Simulation summary

SrAlB3O7 [Cmme], holes by r2SCAN+SOC -> absolute Seebeck coefficient S(T = 900 K) at doping level N = 1e+18 cm⁻³ 828 μV K⁻¹, absolute Seebeck coefficient S(T = 900 K) at doping level N = 1e+19 cm⁻³ 630 μV K⁻¹, absolute Seebeck coefficient S(T = 900 K) at doping level N = 1e+20 cm⁻³ 432 μV K⁻¹, absolute Seebeck coefficient S(T = 900 K) at doping level N = 1e+21 cm⁻³ 237 μV K⁻¹
LaAsP4 [P21/m], electrons by r2SCAN+SOC (remark: The undoped crystal's own electrons and holes change the coefficient by 10 μV/K or more up to 10¹⁸ per cm³ at 300 K, up to 10¹⁹ at 600 K and up to 10²⁰ at 900 K, and the second set's often at heavier doping and lower temperature too. Those values hang on the gap, and on giving electrons and holes the same relaxation time. r2SCAN usually makes a gap too narrow. HSE06 gives these bands a gap of 0.63 eV) -> absolute Seebeck coefficient S(T = 900 K) at doping level N = 1e+18 cm⁻³ -94 μV K⁻¹, absolute Seebeck coefficient S(T = 900 K) at doping level N = 1e+19 cm⁻³ -129 μV K⁻¹, absolute Seebeck coefficient S(T = 900 K) at doping level N = 1e+20 cm⁻³ -170 μV K⁻¹, absolute Seebeck coefficient S(T = 900 K) at doping level N = 1e+21 cm⁻³ -63 μV K⁻¹
Sr3MoO6 [C2/m], holes by HSE06+SOC -> absolute Seebeck coefficient S(T = 900 K) at doping level N = 1e+18 cm⁻³ 861 μV K⁻¹, absolute Seebeck coefficient S(T = 900 K) at doping level N = 1e+19 cm⁻³ 663 μV K⁻¹, absolute Seebeck coefficient S(T = 900 K) at doping level N = 1e+20 cm⁻³ 465 μV K⁻¹, absolute Seebeck coefficient S(T = 900 K) at doping level N = 1e+21 cm⁻³ 272 μV K⁻¹
ordered SiTe0.5Se1.5 [#8], electrons as charge carriers by HSE06+SOC -> absolute Seebeck coefficient S(T = 900 K) at doping level N = 1e+18 cm⁻³ -590 μV K⁻¹, absolute Seebeck coefficient S(T = 900 K) at doping level N = 1e+19 cm⁻³ -393 μV K⁻¹, absolute Seebeck coefficient S(T = 900 K) at doping level N = 1e+20 cm⁻³ -208 μV K⁻¹, absolute Seebeck coefficient S(T = 900 K) at doping level N = 1e+21 cm⁻³ -88 μV K⁻¹
BeGeN2 [I-42d], holes by HSE06+SOC -> absolute Seebeck coefficient S(T = 900 K) at doping level N = 1e+18 cm⁻³ 765 μV K⁻¹, absolute Seebeck coefficient S(T = 900 K) at doping level N = 1e+19 cm⁻³ 567 μV K⁻¹, absolute Seebeck coefficient S(T = 900 K) at doping level N = 1e+20 cm⁻³ 370 μV K⁻¹, absolute Seebeck coefficient S(T = 900 K) at doping level N = 1e+21 cm⁻³ 184 μV K⁻¹
Ga2Ge2O7 [P21/c], holes by r2SCAN+SOC -> absolute Seebeck coefficient S(T = 900 K) at doping level N = 1e+18 cm⁻³ 868 μV K⁻¹, absolute Seebeck coefficient S(T = 900 K) at doping level N = 1e+19 cm⁻³ 670 μV K⁻¹, absolute Seebeck coefficient S(T = 900 K) at doping level N = 1e+20 cm⁻³ 471 μV K⁻¹, absolute Seebeck coefficient S(T = 900 K) at doping level N = 1e+21 cm⁻³ 272 μV K⁻¹
BaAg2TiSe3S [P1], electrons by HSE06+SOC -> absolute Seebeck coefficient S(T = 900 K) at doping level N = 1e+18 cm⁻³ -749 μV K⁻¹, absolute Seebeck coefficient S(T = 900 K) at doping level N = 1e+19 cm⁻³ -561 μV K⁻¹, absolute Seebeck coefficient S(T = 900 K) at doping level N = 1e+20 cm⁻³ -364 μV K⁻¹, absolute Seebeck coefficient S(T = 900 K) at doping level N = 1e+21 cm⁻³ -179 μV K⁻¹
Ca1 Mg1 Se4 Sr2 [#10], electrons as charge carriers by r2SCAN+SOC -> absolute Seebeck coefficient S(T = 900 K) at doping level N = 1e+18 cm⁻³ -636 μV K⁻¹, absolute Seebeck coefficient S(T = 900 K) at doping level N = 1e+19 cm⁻³ -438 μV K⁻¹, absolute Seebeck coefficient S(T = 900 K) at doping level N = 1e+20 cm⁻³ -247 μV K⁻¹, absolute Seebeck coefficient S(T = 900 K) at doping level N = 1e+21 cm⁻³ -95 μV K⁻¹
Ba5P4 [Cmce], electrons by r2SCAN+SOC (remark: The undoped crystal's own electrons and holes change the coefficient by 10 μV/K or more up to 10¹⁸ per cm³ at 900 K, and the second set's often at heavier doping and lower temperature too. Those values hang on the gap, and on giving electrons and holes the same relaxation time. r2SCAN usually makes a gap too narrow. HSE06 gives these bands a gap of 1.52 eV) -> absolute Seebeck coefficient S(T = 900 K) at doping level N = 1e+18 cm⁻³ -300 μV K⁻¹, absolute Seebeck coefficient S(T = 900 K) at doping level N = 1e+19 cm⁻³ -584 μV K⁻¹, absolute Seebeck coefficient S(T = 900 K) at doping level N = 1e+20 cm⁻³ -395 μV K⁻¹, absolute Seebeck coefficient S(T = 900 K) at doping level N = 1e+21 cm⁻³ -192 μV K⁻¹
B2 Cr1 Ta2 [#127], electrons as charge carriers by r2SCAN+SOC (remark: The undoped crystal's own electrons and holes change the coefficient by 10 μV/K or more up to 10²¹ per cm³ at 300 K, up to 10²¹ at 600 K and up to 10²¹ at 900 K, and the second set's often at heavier doping and lower temperature too. Those values, of which some even have their sign reversed, hang on the overlap, and on giving electrons and holes the same relaxation time. r2SCAN can close a real gap) -> absolute Seebeck coefficient S(T = 900 K) at doping level N = 1e+18 cm⁻³ 2 μV K⁻¹, absolute Seebeck coefficient S(T = 900 K) at doping level N = 1e+19 cm⁻³ 2 μV K⁻¹, absolute Seebeck coefficient S(T = 900 K) at doping level N = 1e+20 cm⁻³ 0 μV K⁻¹, absolute Seebeck coefficient S(T = 900 K) at doping level N = 1e+21 cm⁻³ -15 μV K⁻¹
calcium metastannate [#74], electrons as charge carriers by r2SCAN+SOC -> absolute Seebeck coefficient S(T = 900 K) at doping level N = 1e+18 cm⁻³ -515 μV K⁻¹, absolute Seebeck coefficient S(T = 900 K) at doping level N = 1e+19 cm⁻³ -318 μV K⁻¹, absolute Seebeck coefficient S(T = 900 K) at doping level N = 1e+20 cm⁻³ -141 μV K⁻¹
Ag3VS4 [Pmn21], holes by r2SCAN+SOC (remark: The undoped crystal's own electrons and holes change the coefficient by 10 μV/K or more up to 10¹⁸ per cm³ at 600 K and up to 10¹⁹ at 900 K, and the second set's often at heavier doping and lower temperature too. Those values hang on the gap, and on giving electrons and holes the same relaxation time. r2SCAN usually makes a gap too narrow. HSE06 gives these bands a gap of 1.38 eV) -> absolute Seebeck coefficient S(T = 900 K) at doping level N = 1e+18 cm⁻³ 288 μV K⁻¹, absolute Seebeck coefficient S(T = 900 K) at doping level N = 1e+19 cm⁻³ 426 μV K⁻¹, absolute Seebeck coefficient S(T = 900 K) at doping level N = 1e+20 cm⁻³ 283 μV K⁻¹, absolute Seebeck coefficient S(T = 900 K) at doping level N = 1e+21 cm⁻³ 121 μV K⁻¹
K1 S2 Y1 [#166], holes in the valence band by r2SCAN+SOC -> absolute Seebeck coefficient S(T = 900 K) at doping level N = 1e+18 cm⁻³ 726 μV K⁻¹, absolute Seebeck coefficient S(T = 900 K) at doping level N = 1e+19 cm⁻³ 529 μV K⁻¹, absolute Seebeck coefficient S(T = 900 K) at doping level N = 1e+20 cm⁻³ 334 μV K⁻¹, absolute Seebeck coefficient S(T = 900 K) at doping level N = 1e+21 cm⁻³ 167 μV K⁻¹
Ba1 O3 Sr2 [#164], holes in the valence band by r2SCAN+SOC -> absolute Seebeck coefficient S(T = 900 K) at doping level N = 1e+18 cm⁻³ 912 μV K⁻¹, absolute Seebeck coefficient S(T = 900 K) at doping level N = 1e+19 cm⁻³ 714 μV K⁻¹, absolute Seebeck coefficient S(T = 900 K) at doping level N = 1e+20 cm⁻³ 516 μV K⁻¹, absolute Seebeck coefficient S(T = 900 K) at doping level N = 1e+21 cm⁻³ 319 μV K⁻¹
ScInO3 [Pnma], holes by r2SCAN+SOC -> absolute Seebeck coefficient S(T = 900 K) at doping level N = 1e+18 cm⁻³ 769 μV K⁻¹, absolute Seebeck coefficient S(T = 900 K) at doping level N = 1e+19 cm⁻³ 570 μV K⁻¹, absolute Seebeck coefficient S(T = 900 K) at doping level N = 1e+20 cm⁻³ 374 μV K⁻¹, absolute Seebeck coefficient S(T = 900 K) at doping level N = 1e+21 cm⁻³ 194 μV K⁻¹
Pd3 Rb2 S4 [#69], holes in the valence band by r2SCAN+SOC (remark: The undoped crystal's own electrons and holes change the coefficient by 10 μV/K or more up to 10¹⁸ per cm³ at 900 K, and the second set's often at heavier doping and lower temperature too. Those values hang on the gap, and on giving electrons and holes the same relaxation time. r2SCAN usually makes a gap too narrow. HSE06 gives these bands a gap of 2.20 eV) -> absolute Seebeck coefficient S(T = 900 K) at doping level N = 1e+18 cm⁻³ 539 μV K⁻¹, absolute Seebeck coefficient S(T = 900 K) at doping level N = 1e+19 cm⁻³ 611 μV K⁻¹, absolute Seebeck coefficient S(T = 900 K) at doping level N = 1e+20 cm⁻³ 416 μV K⁻¹, absolute Seebeck coefficient S(T = 900 K) at doping level N = 1e+21 cm⁻³ 222 μV K⁻¹
Ag1 Cd2 In1 S4 [#121], electrons as charge carriers by HSE06+SOC -> absolute Seebeck coefficient S(T = 900 K) at doping level N = 1e+18 cm⁻³ -415 μV K⁻¹, absolute Seebeck coefficient S(T = 900 K) at doping level N = 1e+19 cm⁻³ -225 μV K⁻¹, absolute Seebeck coefficient S(T = 900 K) at doping level N = 1e+20 cm⁻³ -82 μV K⁻¹
As1 O7 Y3 [#63], holes in the valence band by HSE06+SOC -> absolute Seebeck coefficient S(T = 900 K) at doping level N = 1e+18 cm⁻³ 720 μV K⁻¹, absolute Seebeck coefficient S(T = 900 K) at doping level N = 1e+19 cm⁻³ 522 μV K⁻¹, absolute Seebeck coefficient S(T = 900 K) at doping level N = 1e+20 cm⁻³ 326 μV K⁻¹, absolute Seebeck coefficient S(T = 900 K) at doping level N = 1e+21 cm⁻³ 149 μV K⁻¹
Ba3 Mo1 O6 [#14], electrons as charge carriers by r2SCAN+SOC -> absolute Seebeck coefficient S(T = 900 K) at doping level N = 1e+18 cm⁻³ -723 μV K⁻¹, absolute Seebeck coefficient S(T = 900 K) at doping level N = 1e+19 cm⁻³ -525 μV K⁻¹, absolute Seebeck coefficient S(T = 900 K) at doping level N = 1e+20 cm⁻³ -328 μV K⁻¹, absolute Seebeck coefficient S(T = 900 K) at doping level N = 1e+21 cm⁻³ -143 μV K⁻¹
Al3 Ge2 O14 Sb1 Sr3 [#150], electrons as charge carriers by r2SCAN+SOC -> absolute Seebeck coefficient S(T = 900 K) at doping level N = 1e+18 cm⁻³ -533 μV K⁻¹, absolute Seebeck coefficient S(T = 900 K) at doping level N = 1e+19 cm⁻³ -336 μV K⁻¹, absolute Seebeck coefficient S(T = 900 K) at doping level N = 1e+20 cm⁻³ -155 μV K⁻¹
α-SnO [P4/nmm], electrons by r2SCAN+SOC (remark: The undoped crystal's own electrons and holes change the coefficient by 10 μV/K or more up to 10¹⁹ per cm³ at 300 K, up to 10¹⁹ at 600 K and up to 10²⁰ at 900 K, and the second set's often at heavier doping and lower temperature too. Those values hang on the gap, and on giving electrons and holes the same relaxation time. r2SCAN usually makes a gap too narrow. HSE06 gives these bands a gap of 0.27 eV) -> absolute Seebeck coefficient S(T = 900 K) at doping level N = 1e+18 cm⁻³ -82 μV K⁻¹, absolute Seebeck coefficient S(T = 900 K) at doping level N = 1e+19 cm⁻³ -89 μV K⁻¹, absolute Seebeck coefficient S(T = 900 K) at doping level N = 1e+20 cm⁻³ -119 μV K⁻¹
K3LiP2O7 [C2221], holes by HSE06+SOC (remark: The holes are so heavy that they may hop rather than move in bands, which the calculation assumes) -> absolute Seebeck coefficient S(T = 900 K) at doping level N = 1e+18 cm⁻³ 848 μV K⁻¹, absolute Seebeck coefficient S(T = 900 K) at doping level N = 1e+19 cm⁻³ 649 μV K⁻¹, absolute Seebeck coefficient S(T = 900 K) at doping level N = 1e+20 cm⁻³ 451 μV K⁻¹, absolute Seebeck coefficient S(T = 900 K) at doping level N = 1e+21 cm⁻³ 251 μV K⁻¹
Ba3 Li4 Sn8 [#12], electrons as charge carriers by HSE06+SOC -> absolute Seebeck coefficient S(T = 900 K) at doping level N = 1e+18 cm⁻³ -48 μV K⁻¹, absolute Seebeck coefficient S(T = 900 K) at doping level N = 1e+19 cm⁻³ -49 μV K⁻¹, absolute Seebeck coefficient S(T = 900 K) at doping level N = 1e+20 cm⁻³ -52 μV K⁻¹, absolute Seebeck coefficient S(T = 900 K) at doping level N = 1e+21 cm⁻³ -39 μV K⁻¹
As2 Si1 Te4 [#166], holes in the valence band by HSE06+SOC -> absolute Seebeck coefficient S(T = 900 K) at doping level N = 1e+18 cm⁻³ -49 μV K⁻¹, absolute Seebeck coefficient S(T = 900 K) at doping level N = 1e+19 cm⁻³ -37 μV K⁻¹, absolute Seebeck coefficient S(T = 900 K) at doping level N = 1e+20 cm⁻³ 72 μV K⁻¹, absolute Seebeck coefficient S(T = 900 K) at doping level N = 1e+21 cm⁻³ 89 μV K⁻¹
Ag3TaS4 [P-43m], electrons by r2SCAN+SOC -> absolute Seebeck coefficient S(T = 900 K) at doping level N = 1e+18 cm⁻³ -722 μV K⁻¹, absolute Seebeck coefficient S(T = 900 K) at doping level N = 1e+19 cm⁻³ -524 μV K⁻¹, absolute Seebeck coefficient S(T = 900 K) at doping level N = 1e+20 cm⁻³ -329 μV K⁻¹, absolute Seebeck coefficient S(T = 900 K) at doping level N = 1e+21 cm⁻³ -142 μV K⁻¹
Ni2 S4 Sr1 [#11], holes in the valence band by r2SCAN+SOC (remark: The undoped crystal's own electrons and holes change the coefficient by 10 μV/K or more up to 10¹⁹ per cm³ at 600 K and up to 10²⁰ at 900 K, and the second set's often at heavier doping and lower temperature too. Those values, of which some even have their sign reversed, hang on the gap, and on giving electrons and holes the same relaxation time. r2SCAN usually makes a gap too narrow) -> absolute Seebeck coefficient S(T = 900 K) at doping level N = 1e+18 cm⁻³ -347 μV K⁻¹, absolute Seebeck coefficient S(T = 900 K) at doping level N = 1e+19 cm⁻³ -242 μV K⁻¹, absolute Seebeck coefficient S(T = 900 K) at doping level N = 1e+20 cm⁻³ 372 μV K⁻¹, absolute Seebeck coefficient S(T = 900 K) at doping level N = 1e+21 cm⁻³ 252 μV K⁻¹
D024 HfPd3 [#194], holes in the valence band by HSE06+SOC -> absolute Seebeck coefficient S(T = 900 K) at doping level N = 1e+18 cm⁻³ 6 μV K⁻¹, absolute Seebeck coefficient S(T = 900 K) at doping level N = 1e+19 cm⁻³ 5 μV K⁻¹, absolute Seebeck coefficient S(T = 900 K) at doping level N = 1e+20 cm⁻³ 5 μV K⁻¹, absolute Seebeck coefficient S(T = 900 K) at doping level N = 1e+21 cm⁻³ 6 μV K⁻¹
Zr2Al4C5 [R-3m], holes by HSE06+SOC -> absolute Seebeck coefficient S(T = 900 K) at doping level N = 1e+18 cm⁻³ -21 μV K⁻¹, absolute Seebeck coefficient S(T = 900 K) at doping level N = 1e+19 cm⁻³ -21 μV K⁻¹, absolute Seebeck coefficient S(T = 900 K) at doping level N = 1e+20 cm⁻³ -21 μV K⁻¹, absolute Seebeck coefficient S(T = 900 K) at doping level N = 1e+21 cm⁻³ -10 μV K⁻¹
Ho2 O2 Se1 [#164], holes in the valence band by HSE06 -> absolute Seebeck coefficient S(T = 900 K) at doping level N = 1e+18 cm⁻³ 697 μV K⁻¹, absolute Seebeck coefficient S(T = 900 K) at doping level N = 1e+19 cm⁻³ 499 μV K⁻¹, absolute Seebeck coefficient S(T = 900 K) at doping level N = 1e+20 cm⁻³ 302 μV K⁻¹, absolute Seebeck coefficient S(T = 900 K) at doping level N = 1e+21 cm⁻³ 115 μV K⁻¹
Ca2 O2 Sb2 Se3 [#12], electrons as charge carriers by HSE06+SOC -> absolute Seebeck coefficient S(T = 900 K) at doping level N = 1e+18 cm⁻³ -227 μV K⁻¹, absolute Seebeck coefficient S(T = 900 K) at doping level N = 1e+19 cm⁻³ -424 μV K⁻¹, absolute Seebeck coefficient S(T = 900 K) at doping level N = 1e+20 cm⁻³ -252 μV K⁻¹, absolute Seebeck coefficient S(T = 900 K) at doping level N = 1e+21 cm⁻³ -108 μV K⁻¹
Cu2Ga2Te3S [C2], electrons by r2SCAN+SOC (remark: The undoped crystal's own electrons and holes change the coefficient by 10 μV/K or more up to 10¹⁸ per cm³ at 900 K, and the second set's often at heavier doping and lower temperature too. Those values hang on the gap, and on giving electrons and holes the same relaxation time. r2SCAN usually makes a gap too narrow. HSE06 gives these bands a gap of 1.36 eV) -> absolute Seebeck coefficient S(T = 900 K) at doping level N = 1e+18 cm⁻³ -468 μV K⁻¹, absolute Seebeck coefficient S(T = 900 K) at doping level N = 1e+19 cm⁻³ -344 μV K⁻¹, absolute Seebeck coefficient S(T = 900 K) at doping level N = 1e+20 cm⁻³ -192 μV K⁻¹, absolute Seebeck coefficient S(T = 900 K) at doping level N = 1e+21 cm⁻³ -95 μV K⁻¹
Ag2 Ge1 S1 Te2 [#36], holes in the valence band by HSE06+SOC -> absolute Seebeck coefficient S(T = 900 K) at doping level N = 1e+18 cm⁻³ -43 μV K⁻¹, absolute Seebeck coefficient S(T = 900 K) at doping level N = 1e+19 cm⁻³ 430 μV K⁻¹, absolute Seebeck coefficient S(T = 900 K) at doping level N = 1e+20 cm⁻³ 295 μV K⁻¹, absolute Seebeck coefficient S(T = 900 K) at doping level N = 1e+21 cm⁻³ 119 μV K⁻¹